First-principles data

an O vacancy near the interface of amorphous HfO2 on amorphous In3GaZn2O8, 6.6 Å into the amorphous In3GaZn2O8 from interface 2, at a site bonded to 1 Ga + 1 In + 1 Zn by TASK (remark: one site in one model; the glass itself may hold the carrier; the defect moves or rebonds away from this site; a nearby site is lower; a lower state of another sort isn't counted; not converged with the cell's size; a lower structure may be missing; the same calculation in HSE06 missed its lab check) -> transition level above valence band of amorphous In3GaZn2O8 (+2/0) 0.86 eV
W on In's site near the interface of amorphous Al2O3 on amorphous In3GaZn2O8, 0.3 Å into the amorphous In3GaZn2O8 from interface 1 by HSE06 (remark: one site in one model; one charge is only metastable; the glass itself may hold the carrier; this method missed its lab check) -> transition level above valence band of amorphous In3GaZn2O8 (+3/+2) 3.07 eV, transition level above valence band of amorphous In3GaZn2O8 (+3/+1) 3.01 eV, transition level above valence band of amorphous In3GaZn2O8 (+2/+1) 2.96 eV